formula	space group	system	functional	remark	vacuum work function [eV]
(101)-oriented Ca₅Au₄In surface	P4/mmm	10.5 Å thin film	HSE12s	-	3.4
Ta2NbWRu2	Cmmm	(100) surface, 4.4 Å film	HSE06	-	4.4
(100)-oriented Sn₅Se₅S surface	C2/m	12.2 Å thin film	LDA	-	5.3
(001)-oriented MoAl surface	Fd-3m	4.6 Å thin film	TM	-	4.0
Co3Sn4	R-3m	(0001) surface, 8.8 Å film	r2SCAN	-	4.2
(100)-oriented Zr₅TiC₆ surface	C2/m	20.8 Å thin film	r²SCAN+SOC	doubtful	4.0
Fe₂Ga₂S₅	P6₃/mmc	2D sheet, number of layers: 2	LDA	not the ground state	4.3
(0001)-oriented Ca₂Mg₄Zn surface	R-3m	22.2 Å thin film	vdW-DF2	-	3.8
(110)-oriented ScHfIrCu surface	F-43m	9.1 Å thin film	vdW-DF-cx	-	3.4
(001)-oriented Ru₅Pt₄ surface	I4/mmm	7.6 Å thin film	mBEEF	-	5.4
(11-20)-oriented Hf₄SnC₂Se surface	P-6m2	5.0 Å thin film	r2SCAN	-	3.6
Hf₄ZrS₈Te₂	-	Cl incorporated on the S sublattice (site 2 of 4) in a sheet, 1/24 substitution	optPBE-vdW	-	5.1
(100)-oriented Y₂PdGe surface	P2₁/m	10.8 Å thin film	HSEsol	-	3.1
(11-20)-oriented IrCo₃Ni₂ surface	P3m1	3.8 Å thin film	HSE06	-	4.5
(100)-oriented FeIr₂Pt surface	I-4m2	7.6 Å thin film	r2SCAN	-	5.2
ordered InP₀.₄Sb₀.₆	-	(010) slab, roughly 9 angstroms thick, using the ordered phase's crystallographic axes	PBEsol	-	4.5